First-principles data

At the harmonic free energies on r2SCAN+rVV10//rev-vdW-DF2 level, a layer of surface-bound PF3 on (010)-oriented NiSi with nickel–silicon termination (unit cell with b < a < c) (cell cross-section 1.16 nm^2) (remark: not checked against measurements; rough, and ignores reactions; a lower bound, as no denser layer was counted) shows an equilibrium coverage (200 °C, under 10 Pa of PF3) of 3.5 per nm².

At the harmonic free energies on r2SCAN+rVV10//rev-vdW-DF2 level, adsorbed NH3 on the Co/Si-terminated (110) surface of CoSi2 (cell cross-section 1.21 nm^2) (remark: not checked against measurements; rough, and ignores reactions) shows an equilibrium coverage (200 °C, under 10 Pa of NH3) of 0.0 per nm², an equilibrium coverage (300 °C, under 10 Pa of NH3) of 0.0 per nm² and an equilibrium coverage (400 °C, under 10 Pa of NH3) of 0.0 per nm².